Computed values

| crystal | theory | remark | thermochemical threshold energy at 0 K [eV] |
|---|---|---|---|
| gas-phase dissociative electron attachment e⁻ + BH2Me → BH2⁻ + CH3 | B2GP-PLYP-D3(BJ)//ωB97X-D3(BJ) | not checked against measurements; a ground state's spin is unsure | 4.25 |
| Ni⁻ formation via the gas-phase ion-pair process Ni(PH₃) + e → Ni⁻ + PH₃⁺ + e | r2SCAN-D4//ωB97X-D3(BJ) | not checked against measurements; the double hybrid and the other functionals disagree | 9.89 |